When an N dangling bond (backed by two Si) with Se in place of the N near the interface of nitrided SiO2 on Si(110) (depth in Si = 0.2 Å, relative to interface 2) is calculated with HSE06 (remark: one site in one model; the defect moves or rebonds away from this site; not checked against measurements), the passivation reaction energy (negative if exothermic) exchanging atoms with trigonal Se and N2 molecules (Fermi level at mid-gap of Si) is 0.77 eV.